Simulation summary

amorphous mixed oxide of indium, gallium and zinc in the atomic proportions 1:4:1, In atom (with a share of the trapped electrons; neighbours O at 2.12, 2.14 and 2.15 Å; nearest metal Ga at 2.72 Å; 3.57 Å from the defect) at interstitial H (charge -1; as a hydroxyl; nearest metals Ga at 2.5 Å, Ga at 2.5 Å, Ga at 2.7 Å, Ga at 2.9 Å and Zn at 2.9 Å)
functional: r2SCAN ΔSCF
remark: not checked against measurements; a learned potential made the glass; metals trap two of the electrons, and in HSE06 such forms are almost never as stable as charge +1; includes a lasting rearrangement of the glass; without the cell's charged background, about 0.2 eV higher per unit of positive charge
In 3d XPS binding energy shift vs. the mean over In atoms in the defect-free film: -0.87 eV

amorphous In₃GaZn₂O₈ with an amorphous Al₂O₃ overlayer, In atom (bonded to 4 O at 2.06 to 2.22 Å and 1 N at 2.16 Å; bonded to the added N; 6.4 Å into the amorphous In3GaZn2O8 from the interface) at an O vacancy with added N (charge -1; 6.8 Å into the amorphous In3GaZn2O8 from the interface) in a stack
functional: r2SCAN ΔSCF on HSE06 geometries
remark: atoms' shifts narrowly missed their lab check; one small model of the interface; includes a wider rearrangement of the stack
indium 3d binding energy minus its average over the interior of the amorphous In₃GaZn₂O₈ lacking the defect: -0.61 eV

amorphous mixed oxide of indium, gallium and zinc in the atomic proportions 2:1:1, In atom (neighbours O at 2.09, 2.12, 2.17 and 2.25 Å; H at 1.79 Å; nearest metal Ga at 2.90 Å; 1.79 Å from the defect) at an O vacancy holding one H (charge -1; as H on metal; the missing O was bonded to 1 In, 2 Ga and 1 Zn; nearest metals Ga at 1.6 Å, Ga at 1.6 Å, Zn at 2.1 Å, In at 2.1 Å and In at 3.7 Å)
functional: HSE06 ΔSCF on r2SCAN geometries
remark: not checked against measurements; a learned potential made the glass; it may ionize in a larger cell; metals trap two of the electrons, and in HSE06 such forms are almost never as stable as charge +1; without the cell's charged background, about 0.2 eV higher per unit of positive charge
In 3d XPS binding energy shift vs. the mean over In atoms in the defect-free film: -0.07 eV

amorphous indium-gallium oxide (1:1 In:Ga), In atom (with a share of the trapped electrons; neighbours O at 2.08, 2.16, 2.18 and 2.40 Å; nearest metal Ga at 2.95 Å; 1.98 Å from the defect) at an O vacancy (charge 0; the missing O was bonded to 2 In and 1 Ga; nearest metals Ga at 1.6 Å, In at 2.0 Å, In at 2.3 Å, In at 3.6 Å and In at 3.7 Å)
functional: LAK ΔSCF on r2SCAN geometries
remark: not checked against measurements; a learned potential made the glass
In 3d XPS binding energy shift vs. the mean over In atoms in the defect-free film: 0.14 eV

amorphous InGaZnO₄ with an amorphous Al₂O₃ overlayer, In atom (bonded to 4 O at 2.11 to 2.21 Å; 2.6 Å from the defect's centre; 0.4 Å into the amorphous Al2O3 from the interface) at an O vacancy with added 2 F (charge 0; 2.3 Å into the amorphous Al2O3 from the interface) in a stack
functional: r2SCAN ΔSCF on HSE06 geometries
remark: atoms' shifts narrowly missed their lab check; one small model of the interface
In 3d binding energy shift with respect to the same atom without the defect: 0.52 eV

amorphous mixed oxide of indium, gallium and zinc in the atomic proportions 10:1:1, random atom, in the absence of defects
functional: HSE06 ΔSCF on r2SCAN geometries
remark: not checked against measurements; a learned potential made the glass
In 3d ⟨ΔEb⟩ over 14 sites (zero at the mean In binding energy of the film without defects): 0.05 eV
In 3d core-level binding energy shift relative to the In average in the defect-free film (minimum over 14 sites): -0.28 eV
XPS binding-energy shift of In 3d from the indium average in the defect-free film (highest value among 14 sites): 0.32 eV
1σ width of the In 3d core-level shift (CLS) distribution for 14 sites: 0.18 eV
In 3d core-level shift (CLS) averaged over the 6 sites with 5 O as bonded neighbours and referenced to the mean In binding energy in the defect-free film: 0.12 eV
In 3d core-level shift (CLS) averaged over the 8 sites with 6 O as bonded neighbours and referenced to the mean In binding energy in the defect-free film: 0.01 eV

amorphous In-Zn oxide (In:Zn = 1:2), In atom (neighbours O at 2.04, 2.09, 2.09, 2.21 and 2.26 Å; nearest metal Zn at 2.94 Å; 2.78 Å from the defect) at interstitial H (charge +1; as a hydroxyl; nearest metals Zn at 2.3 Å, Zn at 2.4 Å, Zn at 2.5 Å, In at 2.6 Å and Zn at 2.7 Å)
functional: HSE06 ΔSCF on r2SCAN geometries
remark: not checked against measurements; a learned potential made the glass; includes a lasting rearrangement of the glass; without the cell's charged background, about 0.2 eV higher per unit of positive charge
In 3d XPS binding energy shift vs. the mean over In atoms in the defect-free film: 0.17 eV

a-InGaZnO₄ (cooling rate 270 K/ps), In atom (with a share of the trapped electrons; neighbours O at 2.09, 2.16, 2.23 and 2.49 Å; nearest metal In at 2.75 Å; 3.03 Å from the defect) at interstitial H (charge -1; as a hydroxyl; nearest metals Zn at 2.3 Å, Zn at 2.4 Å, In at 3.0 Å, Ga at 3.0 Å and In at 3.0 Å)
functional: HSE06 ΔSCF on r2SCAN geometries
remark: not checked against measurements; a learned potential made the glass; metals trap two of the electrons, and in HSE06 such forms are almost never as stable as charge +1; without the cell's charged background, about 0.2 eV higher per unit of positive charge
In 3d XPS binding energy shift vs. the mean over In atoms in the defect-free film: 0.00 eV